DFT results

formula  space group  system  method  remark  result
YPtAu2  I4/mmm, no. 139  (100) slab, 4.1 Å slab  DFT-r2SCAN  -  mean nearest-neighbor separation 2.828 Å; geometric slab thickness excluding atomic radii 2.234 Å; shortest interatomic contact 2.750 Å
NiAgCu2  I4/mmm  (100) surface, 9.3 Å film  PBEsol+DMFT  -  largest local d moment surviving at long times in the paramagnet 0.654 μ_B; largest instantaneous d-electron local moment 1.006 μ_B; ratio of the quasiparticle effective mass to the band mass 2.473
TlSe-type InGaTe2  -  (100) slab, 12.4 Å slab  DFT-r2SCAN  -  valence band maximum below the vacuum level 5.2 eV
Ba3Sr3Ca  P63/m, no. 176  (0001) slab, 3.4 Å slab  DFT-PBEsol  -  electronic density of states near the Fermi level (within about 0.2 eV) 2.751 states/eV per atom
CoFe  -  (110)-cut slab, approx. thickness 8 Å, Pt instead of the outermost Fe  WC  -  total magnetic moment per atom 1.6 μ_B/atom
spinel ZnGa2O4  Fd-3m  -  BEEF-vdW  -  cell volume per atom 11 Å3/atom
ZrTi2Te6  P-31m  Ta substituting for Ti, 1 in 6  rev-vdW-DF2  -  electronic density of states near the Fermi level (within about 0.4 eV) 0.523 states/eV per atom
Cd2Ge2P3As  C2, no. 5  -  DFT-r2SCAN  -  computed E_g 0.9 eV
CaPt2B2C  I4/mmm, no. 139  -  DFT-r2SCAN  -  electronic density of states near the Fermi level (within about 0.4 eV) 0.155 states/eV per atom
CsAuF6  R-3m, no. 166  -  DFT-PBEsol  -  computed E_g 2.4 eV
TiAu2Zn2  Cmcm, no. 63  -  DFT (LDA)  -  electronic density of states near the Fermi level (within about 0.2 eV) 0.420 states/eV per atom
Na3Cu3P2S8  P1, no. 1  -  LAK  doubtful: it includes the strain energy of another functional's geometry  E_f -0.8 eV per atom
Ni5GeS2  I4/mmm, no. 139  two-dimensional (2D) nanosheet, 1-layer-thick film  rVV10  -  energy of cleavage 0.6 J m-2
Au2InSn3  P-6m2, no. 187  Hg dopant on an Au site (next to 1 Au, 1 In and 6 Sn), sublattice concentration 1/12  DFT-HSE06  doubtful: it includes the strain energy of another functional's geometry  ΔE_sub 0.6 eV
Ni3Cu4  R3m, no. 160  -  PET-OMat-S (machine-learned potential)  -  bulk modulus 169 GPa
LaTiGe  P4/nmm, no. 129  (100) slab, 4.1 Å slab  DFT-HSE06  -  vacuum work function 2.7 eV
ZrAu2Ga  -  (110)-cut slab, approx. thickness 9 Å, Cu instead of the outermost Au  DFT-HSE06  doubtful: this k-mesh is coarse for a metal  vacuum work function 4.5 eV
alpha-YSF  P4/nmm  (100) surface, 3.7 Å film  DFT-HSE06  -  computed E_g 4.3 eV
PtPd9Zn2  P4/mmm, no. 123  neutral Pd monovacancy (site 3 of 4), 48-site supercell  DFT-r2SCAN  -  electronic density of states near the Fermi level (within about 0.4 eV) 1.047 states/eV per atom
Nb3Ru  Fm-3m  Hf substituting for Nb (next to 8 Nb), 1 in 24  DFT-HSE06  -  electronic density of states near the Fermi level (within about 0.4 eV) 0.524 states/eV per atom
VWGe4  P4/mmm  (110) surface, 4.6 Å film  DFT-PBEsol  -  computed E_g 0.0 eV
BaPdAg2Ga4  R-3m, no. 166  -  r²SCAN+D3(BJ)-ATM  -  computed E_g 0.0 eV
ZnIn2SnSb4  I-42m  (100) surface, 9.6 Å film  DFT (LDA)  -  electron affinity 4.5 eV
AlInGa4Te3S3  Cm, no. 8  -  SCAN+rVV10  doubtful  hole effective mass m_h* harmonically averaged over directions 0.327 mₑ